* Sc2OsIr (111) in Fm-3m, No. 225: r2SCAN surface formation energy 2.35 J m-2